Simulation summary

Crystal	Symmetry	Functional	Result
intermetallic La2Pd3Zn4Al	P-4m2	r²SCAN	average Bader volume of La 22.3 Å³; average Bader volume of Pd 22.8 Å³; average Bader volume of Zn 16.8 Å³; average Bader volume of Al 13.8 Å³
sodium thorium neptunium nitride Na2ThNpN4	P2/m	r²SCAN	average Bader volume of Na 9.3 Å³; average Bader volume of Th 19.7 Å³; average Bader volume of Np 15.9 Å³; average Bader volume of N 17.7 Å³
palladium ruthenium oxide PdRuO4	Cmmm	r²SCAN	average Bader volume of Pd 11.0 Å³; average Bader volume of Ru 10.4 Å³; average Bader volume of O 10.6 Å³
intermetallic TbAl3	R-3m	r²SCAN	average Bader volume of Tb 18.0 Å³; average Bader volume of Al 19.9 Å³